compound	symmetry	theory	result
Al2CaSc	P4/mmm	r²SCAN	plasma energy ħω_p 4.22 eV; root mean square (RMS) electron velocity on the Fermi surface 5.61 ×10⁵ m/s; bulk resistivity × electron mean free path 16.2 ×10⁻¹⁶ Ω m²; smallest principal plasma frequency 3.97 eV; plasma frequency along the direction where it is highest 4.34 eV; ρλ product along the best axis 15.7 ×10⁻¹⁶ Ω m²
NaPdNp2Se4	Cmcm	r²SCAN	plasma energy ħω_p 1.54 eV; root mean square (RMS) electron velocity on the Fermi surface 2.30 ×10⁵ m/s; bulk resistivity × electron mean free path 52.7 ×10⁻¹⁶ Ω m²; smallest principal plasma frequency 0.59 eV; plasma frequency along the direction where it is highest 2.39 eV; ρλ product along the best axis 23.2 ×10⁻¹⁶ Ω m²
Rb4K2BiSb	P-6m2	r2SCAN+rVV10	electric field gradient (EFG) Vzz at bismuth nuclei 8.29 ×10²¹ V/m²; EFG asymmetry (Bi) 0.00; Bi quadrupolar coupling constant CQ (absolute value) 84.6 MHz; highest Bi NQR frequency 14.1 MHz; electric field gradient (EFG) Vzz at antimony nuclei 2.42 ×10²¹ V/m²; EFG asymmetry (Sb) 0.00
Ir4MnV3	Cmmm	r²SCAN	elastic constant C44 199 GPa; elastic constant C55 151 GPa; elastic constant C66 162 GPa
As2PdY	I4/mmm	r²SCAN	bare intraband plasma frequency ħω_p 4.04 eV; minimum principal-axis bare plasma energy ħω_p,min 2.63 eV; energy of the lowest plasmon mode 16.29 eV; −ε1/ε2 at 633 nm 0.30; solar absorptance of an opaque sample 38 %; light transmittance τv of a 10 nm layer 35 %
C8H10CuN6S2	P-1	r2SCAN+rVV10 shifted to the HSE06 gap	threshold energy for direct absorption of 1 per micrometer 3.39 eV; calculated absorption onset energy minus bandgap 0.01 eV; threshold energy for direct absorption of 10 per micrometer 3.66 eV; absorption coefficient at 589 nm from direct transitions 0.00 per μm; ideal solar cell efficiency for a 0.5 μm thick absorber with direct absorption only 1.6 %
C6H4Cl2O2S	P21/c	r²SCAN	Eg (r2SCAN, no SOC) 3.37 eV
NTiZr2	Immm	r²SCAN	bulk modulus B 148 GPa
Bi2ZnO6	P-31m	r²SCAN	E above hull 162 meV per atom; E_coh 3.50 eV atom⁻¹; calculated density 8.36 g/cm3; E_form (SOC) -0.837 eV atom⁻¹
Li7Mn5O12	P-1	r2SCAN+U	VB1–VB2 splitting in the spin channel of the VBM 0.00 eV
AgCuZrSe3	Cmcm	r²SCAN	average volume per atom 20.9 Å³ per atom
FeMn2N4Ru	P1	r²SCAN	electric field gradient (EFG) Vzz at iron nuclei -4.16 ×10²¹ V/m²; EFG asymmetry (Fe) 0.50; electric field gradient (EFG) Vzz at ruthenium nuclei -4.04 ×10²¹ V/m²; EFG asymmetry (Ru) 0.56; Ru quadrupolar coupling constant CQ (absolute value) 44.9 MHz; highest Ru NQR frequency 12.8 MHz
Ga3GeNa3O8	R-3m	r²SCAN	me* 0.35 m_0
Ti5PtZn2	I4/mmm	r²SCAN	bare intraband plasma frequency ħω_p 3.36 eV; minimum principal-axis bare plasma energy ħω_p,min 1.31 eV; energy of the lowest plasmon mode 14.06 eV; −ε1/ε2 at 633 nm 0.19; solar absorptance of an opaque sample 40 %; light transmittance τv of a 10 nm layer 28 %
As4Hf2ScZr	P2/m	r²SCAN	resistivity–mean free path product along the worst axis 15.1 ×10⁻¹⁶ Ω m²
GeHfMn	Pnma	r²SCAN	maximum spin moment within an atomic sphere 3.31 Bohr magnetons; energy difference E_non-AM − EAM between the most stable non-altermagnetic and altermagnetic orders -38 meV per magnetic atom